Calculations on an O atom (bonded to 2 In and 1 Ga; 2.77 Å from the defect) at interstitial H (charge -1; as H on metal; nearest metals Ga at 1.6 Å, Zn at 2.0 Å, Ga at 2.8 Å, In at 3.0 Å and Ga at 3.3 Å) in amorphous InGaZnO$_4$ with LAK on r2SCAN geometries (remark: such values missed their lab check; a learned potential made the glass; usually not the lowest form at this charge; includes a lasting rearrangement of the glass) yield a ¹⁷O C_Q of 3.92 MHz.